Task: estimate the linear response in r2SCAN result for ScCoB4 in Cmmm (spin-orbit: if heavy).
Answer: electron-phonon interaction constant λ 0.30

Task: estimate the r2SCAN+rVV10 result for rhombohedral Rb10Ag3O4 in R-3m, rhombohedral.
Answer: density 4.50 g cm⁻³, energy above the convex hull of competing phases 59 meV/atom, E_coh per atom 2.46 eV per atom and D(EF) 0.14 per eV per atom

Task: estimate the r²SCAN result for orthorhombic RuSiSe in Pmn2_1, orthorhombic.
Answer: formation energy from the elements -0.42 eV per atom

Task: estimate the r²SCAN result for cubic ScCo in Pm-3m, cubic.
Answer: density 5.58 g cm⁻³, energy above the convex hull of competing phases -77 meV/atom, E_coh per atom 4.67 eV per atom and D(EF) 0.28 per eV per atom

Q: What does r²SCAN give for TiSiAs in P4/nmm?
A: The formation energy from the elements is -0.66 eV per atom.

Q: What does r²SCAN give for Sr6MgNiAg4 in Amm2?
A: The B0 is 27 GPa.

Task: estimate the an index that was given by hand result for cubic SrPbTi2O6 in Fm-3m, cubic (gap: HSE06, wavelength: 248, period: 100, width: 30, height: 150) (remark: with an index that was given by hand).
Answer: WGP ER (λ = 248 nm) 44.3 dB, wire-grid transmittance T at λ = 248 nm 42 %, n_film(248 nm) 2.63 and extinction coefficient k of the film at 248 nm 1.71

Q: What does GGA-PBEsol give for orthorhombic Na5C4S2 in Cmcm, orthorhombic?
A: The logarithmic average phonon frequency ω_log is 49.9 meV, the clean-limit London penetration depth is 85 nm, the superconducting coherence length in the clean limit is 287 nm, the Fermi-surface variation of the superconducting energy gap Δ is 106 % and the λ × mean-squared phonon energy is 4338 meV².

Q: What does r2SCAN+rVV10 give for orthorhombic InGa2S3 in Pnnm, orthorhombic (temperature: 300)?
A: The lattice contribution to the c-axis thermal conductivity at room temperature from Boltzmann transport theory at the r2SCAN level is 14.51 W/mK.

Task: estimate the r2SCAN+rVV10, from the optical spectrum result for Y4BiSe3 in Pm-3m.
Answer: intraband plasma energy ħω_p 4.99 eV

Task: estimate the Boltzmann equation in PET-MAD, on a structure that the potential relaxed and DFT didn't, with Li's mass set to 23 result for rhombohedral LiGaGeSi2As2 in R3m, rhombohedral (temperature: 300, mass of: Li, mass: 23.0).
Answer: relative coherence contribution to the lattice thermal conductivity at room temperature (BTE, machine-learned potential, mass of one element modified) 2.37 %, Γ_4ph/Γ_total of heat-carrying modes (300 K, MLIP-based BTE, modified mass for one element) 10.9 %, mean free path above which phonons carry half of the heat at room temperature (Boltzmann transport equation, machine-learned potential, altered mass for one element) 68.1 nm, a-axis lattice thermal conductivity at room temperature (BTE, machine-learned potential, atomic mass of one element modified) 15.15 W/mK, lattice thermal conductivity along the b axis at room temperature from the Boltzmann transport equation using a machine-learning potential with the atomic mass of one element changed 15.15 W/mK and lattice thermal conductivity along the c axis at room temperature (BTE, machine-learning potential) with the atomic mass of one element changed 4.42 W/mK

Q: What does r²SCAN give for monoclinic Be2Mn2Al3Ir5Se16 in P2/m, monoclinic?
A: The largest site-resolved magnetic moment is 4.17 μ_B, the magnetization is 0.00 T and the E(lowest non-FM order) − E(FM) is -24 meV per magnetic atom.

Q: What does the Boltzmann equation for a metal (r2SCAN, scaled by Ziman's formula, with PBEsol's spin-orbit correction) give for tetragonal TaNbGeSi3 in P4mm, tetragonal (spin-orbit: if heavy)?
A: The phonon contribution to the electrical resistivity at 77 K (Ziman formula) is 1.16 μΩ cm.

Task: estimate the HSEsol result for HfSi in F-43m.
Answer: calculated min. direct gap 0.44 eV, calculated band-gap energy (incl. SOC) 0.34 eV, density 6.29 g cm⁻³ and energy above the convex hull of competing phases 1506 meV/atom
Experimentally, HfSi (FeB type, Pnma) has a density of 10.27 g/cm³.

Task: estimate the GGA-PBEsol result for Heusler Cu2HfAl in Fm-3m, cubic.
Answer: B0 149 GPa

Q: What does r2SCAN+rVV10 give for cubic In2MoN4 in Fd-3m, cubic?
A: The formation energy from the elements is -0.15 eV per atom.